## Si hopping along Si⁰-Si³⁺-O at a Si(110)/SiO2 interface, model H (entry 38: Si-Si 2.33 Å, Si-O-Si 137°)
PET-MAD (a learned potential) results
formation energy relative to the atom in crystalline Si: 3.00 eV
energy change in the hop: 0.803 eV